formula & space group & case & theory & remark & result \\
\hline
a-HfO$_{2}$ slab with 6.7 surface OH per nm² & - & reaction O-H* + Ru(tmm)(CO)3 → O-Ru(CO)3(tmm·H)* (Ru(tmm)(CO)3 = tricarbonyl(trimethylenemethane)ruthenium) at a full inhibitor layer of (dimethylamino)trimethylsilane (bound by SiMe3(NMe2) + H* → SiC3H9* + C2H7N; 2.5 per nm²), less one molecule per cell,, 1.19 nm² periodic slab, gas held at 10 Pa & transition-state theory on r²SCAN+rVV10 & not checked against measurements; one patch of a glass that a learned potential made; the product can fall back, so it assumes a further step that takes 1 s; with estimated vibrations & log10(r$_{net}$ / s⁻¹) per site at 150 °C, competing reactions neglected -15.1; log10(r$_{net}$ / s⁻¹) per site at 250 °C, competing reactions neglected -13.0; log10(r$_{net}$ / s⁻¹) per site at 350 °C, competing reactions neglected -13.1 \\
4-atom tantalum cluster on the (0001) surface of titanium & - & best structure from the search, no reaction with the substrate & r²SCAN+rVV10 & this method missed its lab check; the slab's magnetism may be an artefact & −E$_{form}$ per atom of the adsorbed cluster, relative to isolated adatoms (positive = stable) 1.13 eV; energy cost of splitting off one atom as an isolated adatom 1.38 eV; E$_{f}$/atom, referenced to the bulk metal 1.23 eV; cluster binding energy per atom with respect to atoms in vacuum (> 0 if bound) 7.08 eV; binding energy relative to separate adsorbed clusters of 2 and 2 atoms (positive if bound) 2.81 eV \\
regular As-As bond with added 2 H near the interface of Al2O3 on As-terminated In0.5Ga0.5As(001) & - & d = 1.2 Å into In$_{0.5}$Ga$_{0.5}$As, interface 1: upper As-term. In$_{0.5}$Ga$_{0.5}$As(001)/Al$_{2}$O$_{3}$ & HISS & one site in one model; a metastable level in HSE06; the same calculation in HSE06 missed its lab check & E(+1/0) − E$_{V}$, with E$_{V}$ of In$_{0.5}$Ga$_{0.5}$As 0.14 eV \\
a-TiO$_{2}$ slab with 4.1 surface OH per nm² & - & reaction C5H7O2* + H* → Hacac at a full inhibitor layer of acetylacetone (enol) (bound by Hacac + OH* → C5H7O2* + H2O; 2.0 per nm²), in-plane cell area 1.46 nm² & rev-vdW-DF2//r²SCAN+rVV10 & r2SCAN+rVV10 missed its lab check on layers' densities and losses; a higher saddle may lie on the way; one patch of a glass that a learned potential made & energy barrier 0.40 eV \\
the second transition state in the aqueous oxidation of the Si-H bond of Si(SiH3)(CH3)(OH)-H (a cluster model of silicon with carbon) by peracetic acid & - & 3 further explicit waters, etchant at 1 mol/L, multistep oxidation; at this point: H-O forms, Si-H breaks and O-O breaks & ωB97M-V/SMD//B3LYP-D4 & - & Si-H WBO (bond to leaving group) 0.65; intrinsic atomic orbital (IAO) charge on the Si center 1.21 e; IAO partial charge of the leaving hydrogen atom -0.17 e \\
bare Ru(0001) & - & bis(ethylcyclopentadienyl)ruthenium adsorbed on a full inhibitor layer of butanal (bound by butanal → C4H7O* + ½ H2; 3.8 per nm²), less one molecule per cell,, 1.57 nm² cell, gas at 10 Pa & transition-state theory on optB88-vdW//r²SCAN+rVV10 & not checked against measurements; the inhibitors move aside, over an unknown barrier; with estimated vibrations & log10 of the fractional coverage of physisorbed or chemisorbed intact molecules in equilibrium with the gas at 250 °C, not counting reactions -3.7 \\
reaction Mo(CH2CHCHCH2)3(g) + 8 O2(g) → Mo(s) + CH2CHCHCH2(g) + 8 CO2(g) + 6 H2(g) & - & - & ωB97M-V with measured sublimation enthalpies & this method missed its lab check & reaction enthalpy at 298 K -34.77 eV \\
(01$\bar{1}$2) surface of α-AlF$_{3}$ at its pentacoordinate site & - & reaction Al(N2H4)* + 3 F* → Al vacancy + AlF3(N2H4)(g) at a top Al atom (originally bonded to 5 F), 1.92 nm² slab cell & ωB97M-V//r²SCAN+rVV10 & not checked against measurements & etch product desorption energy 6.13 eV \\
product complex of the gas-phase protolysis Ir(MeCp)(chd) + CH3OH → Ir(CH3O)(chd) + MeCpH & - & singlet; MeCpH: 1-methylcyclopentadiene, chd: 1,3-cyclohexadiene & ωB97X-D3(BJ) & - & relative entropy at 298 K and 1 bar (vs. separated reactants) -164.8 J/(mol K); Hirshfeld group charge Q of the atoms originating from the first reactant 0.19 e \\
dehydrated a-SiO$_{2}$ (strained, exposed Si sites, 1.4 free OH nm⁻²) & - & C atom (in C4F6; bonded to F and 2 C, and to Si of the surface) of reacted hexafluorobutadiene (inserted into a surface Si-O bond), surface concentration Γ = 0.69 nm⁻² & HSE06 ΔSCF on r²SCAN+rVV10 geometries & its lab check passed, but had no case like this; one small patch, and a learned potential made the glass; the surface is metastable, as it has a lower form; other products may be lower & C 1s core-level binding energy (CLBE, from the surface's pre-adsorption vacuum level, aligned to one measured peak) 293.53 eV \\
La,W-codoped polar orthorhombic HfO$_{2}$ (Pca2₁) with 6.25% La and 3.12% W on the cation sites & - & fully relaxed, one Hf$_{29}$La$_{2}$WO$_{64}$ SQS, lowest unconstrained polarization switching pathway found for 32 f.u. & DFT (PBEsol) & not checked against measurements & ΔE$_{sw}$ (switching barrier) 36.8 meV per formula unit \\
Nb & Im-3m & Mo on Nb's site & DFT (r2SCAN) & - & ΔV$_{rel}$, 216-site supercell -2.9 Å3; d$_{min}$(defect–Nb) 2.81 Å; net atomic charge of the Mo defect atom from Bader analysis -0.75 e \\